- amorphous HfO2 with 6.7 OH per 100 Å² of surface, reaction [C5H7O2]* + HfCpCl3 → Cl* + [C5H7O2]Hf(C5H5)Cl2* (HfCpCl3 = trichloro(cyclopentadienyl)hafnium) at a full inhibitor layer of acetylacetone (enol) (bound by Hacac + OH* → C5H7O2* + H2O; 3.3 per nm²), 1.19 nm² cell, gas at 10 Pa: transition-state theory on optB88-vdW//r2SCAN+rVV10 (remark: not checked against measurements; from a constrained structure, not a true saddle; in the adsorbed product the ligand only bridges to the surface; one patch of a glass that a learned potential made; the product can fall back, so it assumes a further step that takes 1 s; the true top may be higher; with estimated vibrations) log10(net TOF / s⁻¹) at 150 °C, without competing reactions -10.4, log10(net TOF / s⁻¹) at 250 °C, without competing reactions -11.2, log10(net TOF / s⁻¹) at 350 °C, without competing reactions -11.8
- clean Ru(0001), reaction TiBr4 → TiBr3* + Br* at a full inhibitor layer of aniline (bound by aniline → C6H6N* + ½ H2; 1.9 per nm²), less one molecule per cell,, 1.57 nm² cell, gas at 10 Pa: transition-state theory on optB88-vdW//r2SCAN+rVV10 (remark: not checked against measurements; from a constrained structure, not a true saddle; other bonds change too; with estimated vibrations) log10(net TOF / s⁻¹) at 250 °C, without competing reactions 4.1, log10(net TOF / s⁻¹) at 400 °C, without competing reactions 4.0, log10(net TOF / s⁻¹) at 550 °C, without competing reactions 4.0
- clean W(110), reaction Hf(NMe2)4 → Hf(NMe2)3* + NMe2* (Hf(NMe2)4 = tetrakis(dimethylamido)hafnium) at a full inhibitor layer of tris(dimethylamino)(methyl)silane (bound by SiMe(NMe2)3 → SiC5H15N2* + C2H6N*; 1.3 per nm²), 1.48 nm² cell, gas at 10 Pa: transition-state theory on r2SCAN+rVV10 (remark: not checked against measurements; the inhibitors move aside, over an unknown barrier; the product can fall back, so it assumes a further step that takes 1 s; with estimated vibrations) log10(net TOF / s⁻¹) at 150 °C, without competing reactions -32.7, log10(net TOF / s⁻¹) at 250 °C, without competing reactions -30.2, log10(net TOF / s⁻¹) at 350 °C, without competing reactions -28.5
- amorphous SiO2 with 4.1 OH per 100 Å² of surface, reaction O-H* + Ru(EtCp)2 → O-Ru(EtCp)* + EtCpH (Ru(EtCp)2 = bis(ethylcyclopentadienyl)ruthenium) at a full inhibitor layer of tris(dimethylamino)(methyl)silane (bound by SiMe(NMe2)3 + H* → SiC5H15N2* + C2H7N; 1.4 per nm²), 1.45 nm² cell, gas at 10 Pa: transition-state theory on rev-vdW-DF2//r2SCAN+rVV10 (remark: not checked against measurements; one patch of a glass that a learned potential made; the slab has a lower form; with estimated vibrations) log10(net TOF / s⁻¹) at 150 °C, without competing reactions -24.5, log10(net TOF / s⁻¹) at 250 °C, without competing reactions -20.5
- bare TiN(100) slab, reaction SiH3(NSi2H6) → SiH2(NSi2H6)* + H* at a full inhibitor layer of butanethiol (bound by BuSH → C4H9S* + ½ H2; 5.6 per nm²), less one molecule per cell,, 1.78 nm² cell, gas at 10 Pa: transition-state theory on optB88-vdW//r2SCAN+rVV10 (remark: not checked against measurements; assumes that the H is carried off; its electronic state is in doubt; the reference layer relaxed to a lower form; with estimated vibrations) log10(net TOF / s⁻¹) at 150 °C, without competing reactions -16.5, log10(net TOF / s⁻¹) at 250 °C, without competing reactions -14.1, log10(net TOF / s⁻¹) at 350 °C, without competing reactions -12.3